## nitrogen-containing 70° asymmetric GB with boundary planes (10 -6 -4 1) and (8 -6 -2 -9) in hcp ruthenium, lowest-energy structure located, 7.94 solutes per nm²
r2SCAN meta-GGA results
remark: not checked against measurements; the solute changed the boundary's structure; a lower structure may exist
mean E_seg per solute from the lowest-energy site in bulk Ru, negative if bound: -1.83 eV